First-principles data

At the PBEsol level, monoclinic ordered Ge0.5Si0.5O2 (No. 5) shows a calculated electronic band gap of 4.3 eV. According to PBE0@PBE, monoclinic ordered W0.75Mo0.25S1.5Te0.5 (No. 6) has a calculated electronic band gap of 1.8 eV.